Computed values

PbMn7O12 in Im-3, cubic by r2SCAN+U -> O 2p electron count per atom (filled states) 5.0, E_F-referenced center of mass of the occupied O 2p partial DOS -4.17 eV
SrPdIO6 in C2, monoclinic by DFT (r2SCAN) -> I–O nearest-neighbor distance 1.85 angstrom, Pd–O nearest-neighbor distance 2.01 angstrom, Sr–O nearest-neighbor distance 2.52 angstrom
Y2MnNiAl4 in Amm2, orthorhombic by DFT (r2SCAN) -> density of states at the Fermi energy 0.34 per eV per atom
MnIBr in P21/c, monoclinic by r2SCAN+U+rVV10 shifted to the HSE06 gap -> energy at which direct absorption first reaches 1 per micrometre 4.29 eV, calculated absorption threshold measured from the band-gap energy 0.71 eV, energy at which direct absorption first reaches 10 per micrometre 4.71 eV, direct contribution to the absorption coefficient at 589 nm 0.00 per μm, theoretical maximum power conversion efficiency of a 0.5 μm thick solar cell from direct absorption 0.1 %
PdCuSn2 in P21/m, monoclinic by DFT (r2SCAN) -> electronic density of states N(E_F) with SO coupling 0.32 per eV per atom
RhIrGa2 in P4/mmm, tetragonal by DFT (r2SCAN) -> bandgap calculated with spin–orbit coupling (SOC) 0.00 eV
RaPuBr6 in R-3, rhombohedral by r2SCAN+rVV10 -> energy above the convex hull 52 meV per atom, E_coh 3.66 eV/atom, ρ_calc 5.21 g/cc, formation energy with SOC -1.893 eV/atom
Ca2Pd4GaSb3 in P-4m2, tetragonal by DFT (r2SCAN) -> electronic density of states N(E_F) with SO coupling 0.49 per eV per atom
Ag2AmBr8 in C2/m, monoclinic by r2SCAN+rVV10 shifted to the HSE06 gap -> refractive index at 589 nm nearly normal to the ac plane 1.85, real part of the refractive index at 589 nm with the electric field 15° off the a axis 2.34, n(589 nm) at 35° from c 2.46
YSn3 in Cmcm by DFT (r2SCAN) -> L* (CIELAB colour) 84, CIELAB a* (+ red, − green) 0.00, CIELAB b* 5, CIELAB chroma 5
PdTe2 in C2/m, monoclinic by r2SCAN+rVV10 -> Pd–Te nearest-neighbor distance 2.69 angstrom
BaNb(PO4)2 in C2/m, monoclinic by DFT (r2SCAN) -> m_e* at 2° from the ab-plane normal 20 m₀, electron mass transverse to that direction 5.6 m₀